Simulation summary

Crystal; Case; Method; Remark; Result
reaction Cu(CH3CH(CH2)CH3)* → Cu(CH3C(CH2)CH3)* + H* on Al/Cu-terminated η2-CuAl(001) (axes b < c < a); -; rev-vdW-DF2; this method puts whole depositions too far uphill; energy of reaction with all species adsorbed separately 0.38 eV
K substituting for Ti in amorphous Ti38B25N37; avg. over sites; RPBE on r2SCAN geometries; "not checked against measurements; a learned potential made the glass"; substitution energy with bulk K and bulk Ti as reference states 4.13 eV
the gas-phase ion-pair formation e⁻ + TiF2(NMe2) → TiF2⁻ + NMe2⁺ (rearranged) + e⁻; -; B2GP-PLYP-D3(BJ)//ωB97X-D3(BJ); not checked against measurements; reaction threshold energy from thermochemistry at 0 K 8.46 eV
a-InGaZnO (In:Ga:Zn = 1:3:2); "In atom (with a share of the trapped electrons; neighbours O at 2.05, 2.19 and 2.27 Å; nearest metal In at 2.91 Å; 1.8 Å from the defect) at an O vacancy with one H 2.5 Å away (charge -1; as H on metal; the missing O was bonded to 2 In, 1 Ga and 1 Zn; the metals nearest to the vacant site are In at 1.8 Å, In at 1.9 Å, Ga at 2.3 Å, Zn at 2.5 Å and Zn at 3.7 Å)"; r2SCAN; "a learned potential made the glass; metals trap two of the electrons, and in HSE06 such forms are almost never as stable as charge +1"; change in s-orbital occupation in the atomic sphere relative to the same atom in the defect-free structure 0.17
tetragonal (P42/nmc) HfO2 co-doped with 9.38 at.% La and 9.38 at.% P (cation basis); no applied stress, one SQS realization with cell contents Hf26La3P3O64; PBEsol; "the same calculation in r2SCAN+rVV10 missed its lab check; the tetragonal cell is distorted, and is tetragonal only on average"; relative energy with respect to the monoclinic phase -88.7 meV per formula unit
Rh(111) (clean surface); ordered monolayer of the thiol C11H22S (R-SH → RS* + ½ H2, R = undec-10-enyl), 5.36 molecules per square nanometre, with 1 in the computational cell; r2SCAN+rVV10 on rev-vdW-DF2 geometries; "this kind of calculation missed its lab check; such changes were mostly too negative"; coating-induced work function change -1.54 eV
In-As bond breaking by HF(aq) in InAs modeled as an In(OH)2(H2O)-AsH2 cluster; 6 added explicit waters, c(etchant) = 1 mol/L, via initial addition of the new group to the metal; LC-ωPBE-D3(BJ)/SMD//B3LYP-D4; "this method missed its lab check; the metal has fewer neighbors than in many solids, so may react far more easily than its film; the metal may hold too few waters; ωB97M-V's barriers on metals are below measured ones"; "free energy of activation ΔG_act (25 °C, max. rise from reactants or any prior minimum, even off-path) 72.8 kJ mol⁻¹; log10 of the pseudo-first-order Eyring rate constant per bond in s⁻¹ at 25 °C and 1 mol/L etchant 0.0"
reaction in water in which HO2⁻ retains its O–O bond while cleaving the Si–O bond of a Si(OSiH3)3-OSiH3 cluster used to model SiO2; associative pathway, 3 additional explicit waters, etchant concentration 1 mol/L; r2SCAN-D4/SMD//B3LYP-D4; "this method missed its lab check; the change with temperature is unreliable"; log10 of the pseudo-first-order Eyring rate constant per bond in s⁻¹ at 80 °C and 1 mol/L etchant 3.3
restructured form of amorphous SiO2 with F; one impact of a neutral 25 eV F atom, incidence: normal, impact parameters: 0.56 Å (F, 1.4 Å deep) and 0.92 Å (Si, 2.3 Å deep), slab temperature: 0 K, depth origin: topmost host atom, positive downward; r2SCAN molecular dynamics; "one trajectory, not a mean; a learned potential made the glass"; "E_k(projectile) at t = 41.7 fs 1.88 eV; E_k(projectile) at t = 100.2 fs 0.49 eV; E_k(projectile) at t = 143.5 fs 1.03 eV; E_k(projectile) at t = 160.8 fs 1.49 eV; E_k(projectile) at t = 220.7 fs 0.29 eV"
amorphous-phase Ru35W65; melt-quenched, frozen ions; LDA + Kubo-Greenwood on PBEsol geometries; "the same calculation in r2SCAN missed its lab check on glasses; one sample is partly crystalline; a learned potential made the glass"; residual resistivity 116 uOhm cm
hexagonal La2O3(0001) + 1.7 HF/nm² (adsorbed on the bare surface); in-plane supercell area: 1.20 nm2; HSE06//r2SCAN+rVV10; a rebuilt layer, which a real surface needn't reach; vacuum level offset between the modified and unmodified surfaces (modified minus unmodified), referenced to the bulk-like region of the slab -0.06 eV
germanium (100)-(2×1) with a single iodine on each dimer atom; etch step (*Ge)2(*GeI)GeI + HF(g) → (*Ge)2GeIF + *GeHI (HF breaking the Ge-Ge dimer bond), in-plane supercell area: 1.28 nm2; r2SCAN+rVV10; not checked against measurements; "reactant adsorption energy before reaction (negative means binding) -0.24 eV; ΔE from the separated reactants to the product 0.75 eV; reaction energy ΔE = E(product) − E(separated reactants), most favorable site found 0.56 eV"